DFT results

## NMe3 adsorbed on hydroxylated monoclinic HfO2(-111), with 2.3 terminal OH and 2.3 bridging OH per nm², coverage 0.76 per nm², intact
r2SCAN+rVV10 results
shortest bond from adsorbate N to surface Hf: 2.50 Å
largest change in C-N bond length on adsorption: 0.028 Å